DFT results

Within transition-state theory on RPBE//r2SCAN+rVV10, the reaction O-H* + O-MoF5* → (O)2MoF4* + HF (later ligand exchange; following O-H* + MoF6 → O-MoF5* + HF; the grafted Mo is bonded to one O and one OH of the surface) on amorphous InGaZnO4 with 6.9 OH per nm² (1.16 nm² cell) (remark: r2SCAN+rVV10 missed its lab check on barriers; one patch of a glass that a learned potential made) is found to have a log₁₀ of the first-order rate constant for barrier crossing at 100 °C, in s⁻¹ of 3.9, a log₁₀ of the first-order rate constant for barrier crossing at 200 °C, in s⁻¹ of 5.8, a log₁₀ of the first-order rate constant for barrier crossing at 300 °C, in s⁻¹ of 7.1 and a log₁₀ of the first-order rate constant for barrier crossing at 400 °C, in s⁻¹ of 8.0.